Formula & Space group & System & Method & Result \\
\hline
BaCaNi2Si2 & P4mm & K substituting for Ba, 1 in 4 & DFT (r2SCAN) & DOS within ~0.4 eV of E$_F$ 0.664 states/eV per atom \\
FeCo$_2$Al$_4$ & I4/mmm & - & r2SCAN-L & DOS within ~0.4 eV of E$_F$ 0.406 states/eV per atom; spin polarization near the Fermi level 10.81 %; maximum site-projected spin moment 0.573 Bohr magnetons \\
Zr4As3 & I-43d & - & DFT-LDA & DOS within ~0.4 eV of E$_F$ 0.638 states/eV per atom \\
Nb3Rh & Pm-3n & Au substituting for Rh, 25% Au & HISS & DOS within ~0.4 eV of E$_F$ 0.702 states/eV per atom \\
MgHf$_2$Ti$_3$Ni$_6$ & Immm & - & DFT (PBEsol) & DOS within ~0.4 eV of E$_F$ 0.934 states/eV per atom; E$_{mix}$ (ref. MgTi$_5$Ni$_6$ and MgHf$_5$Ni$_6$, both Immm) 0.072 meV/atom \\
La$_3$Pt$_4$Zn$_4$ & C2/m & neutral La on the Pt site (La$_{Pt}$) (next to 2 Zn), supercell of 33 atoms & DFT (r2SCAN) & DOS within ~0.4 eV of E$_F$ 0.550 states/eV per atom \\
Ti$_2$VO$_6$ & C222 & substitutional Cr on the vanadium site (Cr$_{V}$), 1 out of 4 & DFT (PBEsol) & DOS within ~0.4 eV of E$_F$ 0.317 states/eV per atom; spin polarization near the Fermi level 62.48 %; net μ$_{spin}$ per cell 4.998 Bohr magnetons; maximum site-projected spin moment 1.505 Bohr magnetons \\
La$_6$GeAs$_3$S$_2$ & P-1 & neutral As monovacancy (V$_{As}$) (site 1 of 2), supercell of 36 atoms & DFT (PBEsol) & DOS within ~0.4 eV of E$_F$ 0.412 states/eV per atom \\